First-principles data

| crystal | symmetry | case | method | remark | result |
|---|---|---|---|---|---|
| Langmuir–Hinshelwood step NH3* + F* → NH2* + HF* on the (111) surface of Rh precovered with 11.9 F per nm² | - | supercell area of 1.01 nm² | harmonic transition-state theory on rev-vdW-DF2 | this method missed its lab check on clean surfaces' barriers; the barrier may be too high, as the path starts above the reactants' lowest state; the saddle has no imaginary mode on a rigid slab | 200 °C forward rate constant per site at unit coverages, log10(k/s⁻¹) -1.7; 300 °C forward rate constant per site at unit coverages, log10(k/s⁻¹) 1.0; 400 °C forward rate constant per site at unit coverages, log10(k/s⁻¹) 2.8 |
| gaseous In(dmae) | - | name: (2-dimethylaminoethoxo)indium | binary-encounter-Bethe (BEB) theory on G0W0 levels//ωB97X-D3(BJ) | not checked against measurements | total ionisation cross section σ_ion for 8 eV electrons 0.0261 Å²; total ionisation cross section σ_ion for 10 eV electrons 0.691 Å²; total ionisation cross section σ_ion for 12 eV electrons 1.73 Å²; total ionisation cross section σ_ion for 15 eV electrons 3.63 Å²; total ionisation cross section σ_ion for 20 eV electrons 7.69 Å²; total ionisation cross section σ_ion for 30 eV electrons 13.8 Å² |
| the reaction MoO2Br2* → MoOBr2* + O* on Si-terminated tetragonal MoSi2(112) precovered with 4.0 N(CH3)2 per nm² | - | 1.24 nm² cell | harmonic transition-state theory on RPBE//rev-vdW-DF2 | the surface itself rearranges; may be too fast, as any rise to the separated fragments isn't counted; the reactant is unbound in this method, so this means little | 200 °C forward rate constant, log10(k/s⁻¹) 9.8; 300 °C forward rate constant, log10(k/s⁻¹) 10.3; 400 °C forward rate constant, log10(k/s⁻¹) 10.7 |
| antipolar Pbca phase of ZrO2 with Ho substituted on 12.5% of the cation sites and 3.12% of the O sites vacant for charge compensation | - | 0 GPa, Zr28Ho4O62 quasirandom supercell, single configuration | DFT (PBEsol) | not checked against measurements | shortest edge length of the pseudo-cubic unit cell 5.071 Å; second-longest pseudocubic lattice parameter 5.131 Å; longest pseudocubic axis 5.260 Å |
| clean (-111) face of ZrO2 in the monoclinic phase | - | Cl atom (bonded to 2 Zr of the surface) of reacted SOCl2 (split into ClOS (on O and Zr) and Cl (on Zr)), coverage 0.75 × 10¹⁴ cm⁻² | PBEsol ΔSCF on r²SCAN+rVV10 geometries | not checked against measurements; other products may be lower | Cl 2p3/2 XPS chemical shift referenced to the Cl atom bonded to S in the free SOCl2 molecule -3.02 eV |
| 4H-SiC | P6_3mc, No. 186 | Ti_Si–O_C center, 4H polytype, charge -1, Cs symmetry, atom: the defect's O, with 2 Si and 1 Ti as neighbours | DFT (r2SCAN) | - | ω_E (stiffest axis, all other atoms clamped) 763 1/cm; Einstein wavenumber along the intermediate principal axis (all other atoms fixed) 564 1/cm; Einstein-oscillator wavenumber ν̃_E for one atom vibrating along its axis of smallest force constant in an otherwise rigid lattice 324 1/cm |
| reaction Zn(C2H5)2* → Zn(C2H5)* + C2H5* on Ir(111) precovered with 1.9 hfac per nm² | - | 1.61 nm² cell, hfac: hexafluoroacetylacetonate | rev-vdW-DF2 | this method missed its lab check on clean surfaces' barriers; the clean surface's cell may differ in width; further bonds break past the saddle | change in transition-state energy from the clean surface, with both energies relative to the gas 0.04 eV |
| Si | - | Ni_i–B_Si center, charge 0, spin 1/2, about Cs symmetry, nucleus: Si with 1 B at 2.17 Å, 3 Si at 2.38 to 2.42 Å and 1 Ni at 2.54 Å, 2.54 Å from the atom with the most spin | DD-PBE0 on HSE06 geometries | another electronic state than HSE06's; the isotropic part lacks core polarization | isotropic part of the ²⁹Si hyperfine tensor -5.81 MHz; A_dip(²⁹Si) (A∥ = A_iso + 2A_dip) -2.99 MHz |
| second TS for breaking the Si-Si bond of Si(SiH3)F2-SiH3 (model cluster for silicon) by water in water | - | 2 further explicit waters, in pure water, associative path; at this point: Si-Si breaks and 2 H transfers | ωB97M-V/SMD//B3LYP-D4 | - | Wiberg bond index of the Si–Si bond to the leaving group 0.14; IAO-derived charge of the silicon center 1.58 e; leaving-silicon IAO charge -0.26 e |
| alpha-Al2O3 | R-3c | Re on Al's site, charge -1, spin 1/2, about C1 symmetry, nucleus: Al with 6 O at 1.81 to 2.00 Å, 3.28 Å from the atom with the most spin | hybrid DFT (HSE06) | - | quadrupole coupling constant C_Q(²⁷Al) -4.06 MHz; quadrupolar asymmetry parameter η_Q 0.67; Voronoi atomic spin population ρ 0.003 electrons; atomic s spin population ρ_s (PAW sphere) 0.001 electrons; p-projected spin magnetization within the atom's PAW sphere 0.001 electrons; d-projected spin magnetization within the atom's PAW sphere 0.001 electrons |
| GaAs | F-43m | under a constant hydrostatic pressure of 8 GPa, in tension along [100], other stresses relaxed, stress and strain counted from the hydrostatic state | DFT (PBEsol) | past the first instability in r2SCAN | σ_true at 25% tensile strain 21.4 GPa |
| In2O3 (Ia-3) doped with selenium to 4.8×10²⁰ cm⁻³ (1.04% of the oxygen sites) | - | neutral dopants in a periodic supercell, undoped r2SCAN lattice parameters, without SOC | TASK on r²SCAN geometries | not checked against measurements | theoretical mean energy of the lowest impurity band in the gap above the valence band edge 0.20 eV; theoretical E_min(IB) − E_VBM for the lowest in-gap impurity band 0.19 eV; theoretical E_IB,top − E_VBM for the lowest in-gap impurity band 0.22 eV; filling of the lowest impurity band in the gap 100 %; localisation on the Se atom of the lowest in-gap impurity band 26 %; share of the lowest impurity band in the gap residing on Se's neighboring atoms 7 % |